DFT results

monoclinic HfO2 [P21/c, no. 14], Sr_{Hf}-Si_{Hf} pair, charge state -1, total spin 1/2, approximate point group C1 by PBEsol on HSE06 geometries (remark: this charge is never the stable one) -> total net spin on hafnium atoms -0.01 electrons, total net spin on oxygen atoms 1.01 electrons, total net spin on silicon atoms 0.00 electrons, total net spin on strontium atoms 0.01 electrons